- C₄H₅N₃O₂ [P1], pressure: 4 GPa: sX-LDA calculated band gap 2.4 eV
- Ti2W3Ni [C2], at 4 GPa: HSE06 calculated band gap 0.0 eV